Computed values

DFT-HSE06 predicts that the (11-20) surface of HfPdNiAl in P63mc (10.4 Å film) has a calculated band gap E_g of 0.00 eV.
PET-OMat-S (machine-learned potential) predicts that N substituting for S (site 1 of 2) in Pb5S3Se2 in C2/m (1 in 9) has a substitution energy E_sub of 3.23 eV.
DFT-r2SCAN gives a neutral Al antisite on the Hf site in tetragonal AlC2Hf in #123 (supercell size: 32 atoms) a mean density of states in a window of roughly ±0.4 eV centred on E_F of 0.497 states/eV per atom.
DFT-r2SCAN predicts that monoclinic Cd2HfO6Sn in #14 has an atomic volume of 12.3 Å^3/atom.